According to r²SCAN+U, MnSO4·H2O (space group C2/c) has a net moment of 0.00 μB per atom.
According to r2SCAN, SrTi2As2O (space group P4/mmm) has an electrons per atom (filled shells, O 2p) of 4.9 and a band centre from the Fermi level (filled shells, O 2p) of -6.63 eV.
According to r2SCAN, cubic K$_3$Zn$_4$F$_{12}$ (space group Im$\bar{3}$m, #229) has a unscreened plasma energy of free electrons of 1.94 eV, a lowest plasmon of 1.41 eV, a width of clear window above plasmon of 7.01 eV, a sunlight absorbed by an opaque piece of 76 %, a daylight through a 10 nm film of 97 % and a mean interband ε2 from 800 to 2500 nm of 0.26.
At the r2SCAN level, orthorhombic YMg$_5$Pd$_2$ (space group Immm, #71) shows a resistivity times mean free path along worst axis of 15.0 ×10⁻¹⁶ Ω m².
At the r2SCAN level, Pd4Cu3Ga (space group I4/mmm) shows a resistivity times mean free path along worst axis of 16.2 ×10⁻¹⁶ Ω m².
At the r²SCAN+U level, rhombohedral Mg$_2$TaVO$_6$ (space group R3, #146) shows a bulk modulus of 189 GPa.
At the r2SCAN level, tetragonal Fe$_2$Co$_3$ (space group I4/mmm, #139) shows a nearest neighbours (Fe–Co) of 2.43 Å.
At the r2SCAN level, tetragonal Pd$_2$RhSn (space group P4/mmm, #123) shows an absorption of a small sphere in water (400 to 700 nm) of 13 μm²/μm³ and an absorption of a small sphere in water (700 to 1350 nm) of 3.8 μm²/μm³.